{"compound": "OH-terminated α-cristobalite SiO2(101) with 4.9 single Si-OH groups per nm²", "system": "gain peak (mostly the antisymmetric Si-O stretch of O bonded to two Si) in the infrared difference spectrum (after less before, reacting groups only, field normal to the surface, 20 cm-1 line width) of the step O-H* + SiMe3(OMe) → O-SiMe2(OMe)* + CH4, 1.6 nm² surface cell", "method": "r2SCAN+rVV10", "remark": "not checked against measurements; the product may have lower forms", "ΔIIR gained per cell (equal-height single line) [km/mol]": 350}